Simulation summary

C5Si7 (P3m1); MACE-MPA-0 (machine-learned potential); lowest optical phonon frequency at Γ (imaginary shown as negative) 92.54 cm⁻¹
fcc Cu; LDA; electronic density of states near the Fermi level (within about 0.2 eV) 0.295 states/eV per atom; average Fermi velocity 10.99 10⁵ m/s; isotropic shear modulus μ (Hill approximation) 71.02 GPa; VRH-averaged elastic modulus E 190.5 GPa; c11 248.7 GPa; c12 175.5 GPa; vs observed: shear modulus 46.4 GPa (annealed), Young's modulus 117 GPa (hard temper), C11 168.4 GPa (cubic, single crystal, 298 K), C12 124.9 GPa (single crystal, extrapolated to 0 K)